DFT results

According to DFT (PBE), HfSiCSn in P3m1, trigonal has a density of states within about 0.2 eV of the Fermi level of 0.440 states/eV per atom.
According to DFT (PBE), Cd6Se5Te in P3m1, trigonal has a bulk modulus of 42 GPa.
According to PET-OMat-S (machine-learned potential), rock-salt CdSe has a longitudinal speed of sound in a polycrystal of 3.902 km/s, a transverse speed of sound in a polycrystal of 2.120 km/s and an elastic Debye temperature of 245.0 K. Experimentally, CdSe (P63mc) has a longitudinal speed of sound of 3.63 km/s and a Debye temperature of 181 K. Experimentally, CdSe (hexagonal, class 6mm, P63mc) has a transverse speed of sound of 1540 m/s (piezoelectrically stiffened shear mode v4D).
At the DFT (PBE) level, Pb6HgZnSe8 in P2/m (+1.2% biaxial strain in the (001) plane) shows a lattice constant a of 7.703 Å, a lattice constant b of 4.482 Å, a lattice constant c of 14.31 Å, a density of 7.411 g/cm³, a mean distance to the nearest neighbour of 2.769 Å and a shortest distance from Hg to its first shell of neighbours of 2.526 Å.
At the MACE-MPA-0 (machine-learned potential) level, MoFe7 in Im-3m, cubic shows a longitudinal speed of sound in a polycrystal of 6.008 km/s, a transverse speed of sound in a polycrystal of 3.123 km/s and an elastic Debye temperature of 452.2 K.
At the r2SCAN0 level, In2GaN3 in P3m1, trigonal shows a calculated band gap of 1.85 eV.
According to PET-OMAD-S (machine-learned potential), Pt2RuTe6 in C2/m, monoclinic has a shear modulus (Hill average) of 20.50 GPa and a Young's modulus (Hill average) of 55.48 GPa.
At the DFT (PBE) level, C15 Ir2Sr shows a density of states within about 0.2 eV of the Fermi level of 1.064 states/eV per atom.
At the PBE+rVV10L level, AgCuAu2Sn2 in Immm (-1.5% uniaxial strain along [001]) shows a density of states within about 0.2 eV of the Fermi level of 0.339 states/eV per atom.
According to DFT (PBE), ordered Hg0.5Zn0.5Se0.25Te0.75 in R3m, rhombohedral (lattice fixed to that of Cd2Zn2SeTe3) has a calculated band gap of 0.00 eV.
According to DFT (PBE), CrSi2 in P6422, hexagonal ([0001] axis strained uniaxially by +2.4%) has a mean electron mass of 0.84 m_e. In experiments on unstrained CrSi2 (C40, P6222), the electron mass is 12 m_e (density-of-states).
At the DFT (PBEsol) level, NiCoZr2Si4 in Pm, monoclinic ((001) biaxial strain, ε∥ = +1.5%, ε⊥ = 0) shows a mean distance to the nearest neighbour of 2.406 Å, a shortest distance from Ni to its first shell of neighbours of 2.301 Å and a longest distance from Ni to its first shell of neighbours of 2.664 Å.